Q: What does r2SCAN+rVV10 give for Pt at the Ir position (site 1 of 2) in Al₂NiCoIr₂Hf₂ (No. 115) (sublattice concentration 1/8) (remark: doubtful)?
A: The DOS within ~0.4 eV of EF is 0.362 states/eV per atom, the DOS spin polarization near EF is 33.96 %, the total magnetic moment per cell is 5.379 μ_B and the largest single-site spin moment (m_max) is 1.480 μ_B.